1. SiH2I adsorbed on the silicon-terminated (112) face of tetragonal MoSi2 already covered with 5.6 iodine atoms per square nanometer, surface cell area 1.24 nm²: rev-vdW-DF2 (remark: the surface itself rearranges; the layer rearranges into a higher form than its reference, and a lower one may exist; an adsorbed state may be short-lived; the search may have missed a lower arrangement of the layer) nearest-neighbour distance from adsorbate Si to surface Si 2.40 Å, internal Si-H bond length of the adsorbate 1.49 Å, internal Si-I bond length of the adsorbate 2.48 Å